{"compound": "Cd2CuMo7", "space_group": "C2/m", "method": "r2SCAN", "density [g/cm³]": 9.71, "energy above competing phases [meV/atom]": 81, "cohesive energy [eV/atom]": 4.47, "states at Fermi level [per eV per atom]": 0.49}
{"compound": "Ti2CaO5", "space_group": "Cmcm", "method": "r2SCAN", "formation energy [eV/atom]": -3.33}
{"compound": "TiCu2SrS4", "space_group": "P222_1", "method": "r²SCAN+rVV10", "computed band gap [eV]": 1.49}
{"compound": "Rb12Zn17GeS24", "space_group": "C2", "method": "r2SCAN", "volume [Å³/atom]": 24.3}
{"compound": "ThLa23OTe46", "space_group": "P1", "method": "r2SCAN", "magnetic moment [μB/atom]": 0.00}
{"compound": "CoZr4As6O24", "space_group": "Pc", "method": "r²SCAN+U", "volume [Å³/atom]": 15.6}
{"compound": "calcite-type InBO3", "method": "HSE06 with spin-orbit coupling where it matters, over all directions", "electron effective mass [m_e]": 0.46}
{"compound": "Cd2Hg2MgTe5", "space_group": "I-4m2", "method": "HSE06", "computed band gap [eV]": 1.05}
{"compound": "V7Nb3O20", "space_group": "Cm", "method": "r2SCAN", "bulk modulus [GPa]": 220}
{"compound": "Cu3Te2", "space_group": "P2_1/m", "method": "r2SCAN", "formation energy [eV/atom]": -0.06}
{"compound": "RbKHfO4", "space_group": "Pca2_1", "method": "r2SCAN", "depth of the self-trapped hole's level [eV]": 2.90, "hole self-trapping energy [eV]": 1.43, "depth of the level of a hole self-trapped on O [eV]": 2.90}
{"compound": "VO4BFH", "space_group": "P2_12_12_1", "method": "r²SCAN+U+rVV10", "density [g/cm³]": 3.23, "energy above competing phases [meV/atom]": 17}